A freestanding sheet of PbZnSe$_{2}$ (lead zinc selenide) (biaxial in-plane strain ε = +4.5%) was studied in LDA (remark: doubtful), where its E$_{vac}$ − E$_{CBM}$ equals 6.06 eV.
A freestanding sheet of SnSSe was studied in r2SCAN+rVV10 (remark: doubtful), where its E$_{vac}$ − E$_{CBM}$ equals 5.34 eV.
Within PBEsol, a freestanding sheet of zirconium(IV) selenide (ZrSe$_{2}$) is found to have an E$_{vac}$ − E$_{CBM}$ of 5.20 eV.
Within PBE, a freestanding sheet of ZrPtS$_{4}$ (zirconium platinum sulfide) (uniaxial Δa/a$_{0}$ = +0.8%, with a the shortest lattice vector) is found to have an E$_{vac}$ − E$_{CBM}$ of 5.24 eV.
A freestanding sheet of WMoS$_{2}$Se$_{2}$ was studied in revTPSS, where its E$_{vac}$ − E$_{CBM}$ equals 4.04 eV.
A freestanding sheet of germanium(II) telluride (GeTe) (biaxial in-plane strain ε = +1%) was studied in rSCAN, where its E$_{vac}$ − E$_{CBM}$ equals 3.46 eV.
Within PBEsol+SOC, a freestanding sheet of HfSnS$_{4}$ (hafnium tin sulfide) is found to have an E$_{vac}$ − E$_{CBM}$ of 6.25 eV.
Within revPBE, a freestanding sheet of BiAsS$_{3}$ is found to have an E$_{vac}$ − E$_{CBM}$ of 4.54 eV.